Crystal  Space group  Case  Functional  Remark  Result
InZnPd$_4$Sc$_2$  R$\bar{3}$m  Ta$_{\mathrm{Sc}}$, on 1 of 8 sublattice sites  GGA-PBEsol  -  substitutional energy 1.83 eV
CrPO$_5$  P4/n  -  HISS  -  calculated energy gap 4.20 eV
HfBe$_2$  P6/mmm  As$_{\mathrm{Be}}$, on 1 of 24 sublattice sites  HSE  -  electronic DOS in a window of about ±0.4 eV centered on the Fermi energy 0.362 states/eV per atom
BiSrCs(100) surface  P4/nmm  11.4 Å thick layer  r²SCAN  -  specific surface energy 0.36 J m⁻²
Nb$_2$C  P$\bar{3}$m1  Fe$_{\mathrm{Nb}}$, on 1 of 18 sublattice sites  SevenNet-l3i5 (machine-learned potential)  -  substitutional energy 1.62 eV
Sn$_3$ZrSe$_8$  P2/m  Al$_{\mathrm{Sn}}$ (site 1 of 2), on 1 of 9 sublattice sites  PET-MAD-S 1.6 (machine-learned potential)  doubtful: it includes the strain energy of another functional's geometry  substitutional energy -0.65 eV
FeV$_{11}$  C2/m  -  optB88-vdW  -  electronic DOS in a window of about ±0.4 eV centered on the Fermi energy 1.371 states/eV per atom
cubic FeBaO$_3$  -  vanadium substitutional on iron, on 1 of 7 sublattice sites  r²SCAN  -  electronic DOS in a window of about ±0.4 eV centered on the Fermi energy 0.141 states/eV per atom; DOS spin polarization near E$_F$ 40.52 %; total spin magnetic moment of the cell 24.99 μB; maximum atom-resolved spin moment 3.491 μB